We ran r²SCANh on Rb4NaLu3Ta2O12 [P21, No. 4] and found that its energy relative to the most stable decomposition products is 35 meV atom⁻¹.
We ran r²SCAN+rVV10 on K3Tc4O12 [P4/mmm] and found that its formation energy is -1.78 eV/atom.